Simulation summary

hybrid DFT (HSE06) gives MgHg2Zn3Te6 [P3m1] a volume per atom of 31.9 A^3/atom.
DFT (r2SCAN) gives PtPd6Cu [P4/mmm, no. 123] a volume per atom of 14.6 A^3/atom.
MEAM (force field) predicts that Co5Al6 [Immm] has a volume per atom of 12.5 A^3/atom.
DFT (PBEsol) gives Cd4SnO5 [I4/mmm, no. 139] a volume per atom of 13.6 A^3/atom.